First-principles data

DFT-PBEsol gives K4ZnNiSe4 (space group C2/m, no. 12) a bulk modulus of 30 GPa. DFT-PBEsol predicts that NbTi2Mo (space group Fm-3m, no. 225) has a bulk modulus of 164 GPa. DFT-HSE06 predicts that Rb3AuC4N4 (space group R3c, no. 161) (remark: doubtful: the cell isn't fully relaxed) has a bulk modulus of 14 GPa. DFT-PBEsol gives RbLiCd3O4 (space group Cm) a bulk modulus of 74 GPa. MACE-MPA-0 (machine-learned potential) gives NaRb2N (space group C2, no. 5) (remark: doubtful) a bulk modulus of 16 GPa. PET-MAD-S 1.6 (machine-learned potential) gives Ba2MgSe3 (space group Immm) a bulk modulus of 44 GPa. DFT-PBEsol gives Mg2Zn5S7 (space group R3m) a bulk modulus of 71 GPa. DFT-PBEsol predicts that HfZrGe2O8 (space group Cm, no. 8) has a bulk modulus of 183 GPa. MACE-MPA-0 (machine-learned potential) gives KNaAsH (space group P3m1) a bulk modulus of 19 GPa. MACE-MPA-0 (machine-learned potential) gives YAsO3 (space group R3m, no. 160) a bulk modulus of 71 GPa. PET-OMat-S (machine-learned potential) gives GaAl6Sb7 (space group R3m, no. 160) a bulk modulus of 49 GPa. DFT-HSE06 gives La4Pd2Zn2BC (space group I4/mmm) a bulk modulus of 71 GPa.